Computed values

Compound	Space group	System	Functional	Remark	Substitution energy E_sub [eV]
W3MoN4	P-6m2	F substituting for N (next to 6 W), 1 in 12	r²SCAN	-	0.9
AlBAs2	R3m	point defect Si_B, 1 in every 7 substituted	rSCAN	doubtful: it includes the strain energy of another functional's geometry	0.0
GeSi2N4	I-42d	vanadium on the Ge site, 1 in every 4 substituted	GGA-PBEsol	doubtful: it includes the strain energy of another functional's geometry	-0.4
Pt5PdSi3	C2	Au substituting for Pd, 1 in 4	PET-OMat-S (machine-learned potential)	-	1.2
YSc3B8	P6/mmm	point defect N_B (site 1 of 2), 1 in every 16 substituted	MACE-MPA-0 (machine-learned potential)	-	1.3
ScTiN2	P4/mmm	point defect Pb_Sc, 1 in every 8 substituted	SevenNet-l3i5 (machine-learned potential)	-	8.0
MoSi4C5	P3m1	point defect Ga_Si (site 4 of 4), 1 in every 16 substituted	GGA-PBEsol	-	1.4
ordered Zn2Sn0.5Si0.5O4	F-43m	point defect N_O (1-fold site), 1 in every 32 substituted	MACE-MPA-0 (machine-learned potential)	-	4.0
TiO2	I4_1/amd	point defect In_Ti, biaxial ε∥ = +2.4% on (001), doping level 1/8	SevenNet-0+D3(BJ) (machine-learned potential)	-	5.2
2H-WTe2	-	point defect Br_Te, 1 in every 16 substituted	rev-vdW-DF2	-	0.1
SiC	Cmc2_1	point defect N_C (site 1 of 2), biaxial ε∥ = +2% on (11-20), doping level 1/16	GGA-PBEsol	-	-0.2
ordered HfS1.2Se0.8	P3m1	point defect Y_Hf (site 4 of 5), 1 in every 15 substituted	PET-OMat-S+D3(BJ) (machine-learned potential)	-	0.3
MgZn2O3	P63mc	Ga substituting for Zn (site 2 of 2), 1 in 12	WC	doubtful: it includes the strain energy of another functional's geometry	0.0
RbMnSb	P4/nmm	point defect Mg_Mn, 1 in every 8, with -1.5% equibiaxial strain parallel to (001) in the ordered crystal's frame	GGA-PBEsol	-	-0.9
PdPtGe	P1	point defect Bi_Ge (site 1 of 3), 1 in every 9 substituted	PET-OMAD-S (machine-learned potential)	-	1.5
ordered Sr0.5Ca0.5TiO3	I-42m	point defect Na_Sr, 1 in every 4 substituted	PET-OMat-S (machine-learned potential)	-	3.9
murashkoite (FeP)	-	point defect Te_P, biaxial ε∥ = +4.5% on (001), doping level 1/16	PET-OMat-S (machine-learned potential)	-	2.0
ordered In0.5Al0.5P0.5As0.5	Pm	point defect Ge_As (site 2 of 3), 1 in every 6 substituted	PET-OMat-S (machine-learned potential)	-	1.4
Ba2ZrSnO6	P4/mmm	point defect Sr_Ba, 1 in every 6 substituted	r²SCAN	doubtful: it includes the strain energy of another functional's geometry	0.2
Ge3C	P-4m2	B substituting for C, 1 in 8	PET-OMat-S (machine-learned potential)	-	-1.3
Hf2Te3S3	-	I substituting for Te (site 3 of 3) in a sheet, under +1% of biaxial strain in its plane, 1 in 12	PET-OMat-S (machine-learned potential)	-	0.0
rock-salt RbI	-	point defect Te_I, 1 in every 16 substituted	GGA-PBE	-	2.7
Zr5C2N3	R-3m	point defect Cl_C, 1 in every 8 substituted	DFT-LDA	doubtful: it includes the strain energy of another functional's geometry	1.0
GeP	-	point defect Se_P (site 1 of 3) in a sheet, 1 in every 18 substituted	GGA-PBE	doubtful: it includes the strain energy of another functional's geometry	0.5